Computed values

the aqueous equilibrium [Cu(H2O)4]⁺ ⇌ [Cu(OH)(H2O)] + 2 H2O + H⁺; DLPNO-CCSD(T)/CBS//B3LYP-D4 plus ωB97M-V/SMD solvation with no outer waters and a literature proton hydration energy (remark: the same calculation in ωB97M-V/SMD missed its lab check; the method's mean absolute error on like measurements is 4.4 log units); acid dissociation exponent at 25 °C: 2.7
atomically flat, clean P6322 Al5W (10-10) surface with Al termination, (1×1) surface cell; r²SCAN (remark: not checked against measurements); interband reflection probability of electrons: 0.20
HfO2 (hafnia) in Pca21, O vacancy (VO), charge +1, spin 1/2, on the O site with 3 Hf at a mean 2.10 Å, about C1 symmetry, nucleus: Hf with 6 O at 2.01 to 2.22 Å, 3.95 Å from the atom with the most spin; r2SCAN on HSE06 geometries (remark: hardly checked against measurements for such a metal; the electron may be partly the host's own; the orbital term is left out, and may be large; the isotropic part lacks core polarization); ¹⁷⁷Hf Fermi contact hyperfine interaction: 54.2 MHz; ¹⁷⁷Hf anisotropic hyperfine parameter b (A∥ = a + 2b): 7.26 MHz
bare Ir(111) surface, C atom (bonded to 3 H and C; C-C 1.53 Å) of intact adsorbed Ru(EtCp)2, adsorbed at a surface density of 0.98 × 10¹⁴ per cm²; RPBE ΔSCF on r2SCAN+rVV10 geometries (remark: not checked against measurements; partly dissociated, with a bond stretched by over 18%; at best metastable, as a reacted form is lower; the hole is probably overscreened in this small cell; a charge-transfer final state, so the main line may lie higher); core-level C 1s binding-energy shift (relative to C bonded to 3 H and C in gaseous Ru(EtCp)2, after adding the adsorbate-free surface's work function): 0.90 eV
amorphous In-Ga-Zn oxide (In:Ga:Zn = 3:1:2), O atom (bonded to 2 In and 2 Zn at 2.02 to 2.23 Å), defect-free, quenched sample 2; r2SCAN with semicore states (remark: such values missed their lab check; a learned potential made the glass); ¹⁷O NMR quadrupolar coupling parameter C_Q: 3.98 MHz
gas-phase dissociation ZnMe2(PH3)⁺ → ZnMe2 + PH3⁺; ωB97M-V//ωB97X-D3(BJ) (remark: not checked against measurements); ΔE_diss(0 K): 1.85 eV
amorphous InGaZnO4 of low density (4.75 g/cm³), O atom (bonded to 1 In, 1 Ga and 1 Zn; 3.20 Å from the defect) at an O vacancy holding one H (charge -1; as H on metal; the missing O was bonded to 1 Ga and 3 Zn; nearest metals Ga at 1.7 Å, Zn at 1.8 Å, Zn at 2.1 Å, Ga at 3.7 Å and In at 3.7 Å); r²SCAN (remark: such values missed their lab check; a learned potential made the glass; it may ionize in a larger cell; metals trap two of the electrons, and in HSE06 such forms are almost never as stable as charge +1); ¹⁷O NMR quadrupolar coupling parameter C_Q: 5.34 MHz; quadrupolar asymmetry: 0.22
*CH3CH + *O → *CH3C + *OH on Mo(110); rev-vdW-DF2 (remark: not checked against measurements); ΔE_rxn (species adsorbed separately): 0.37 eV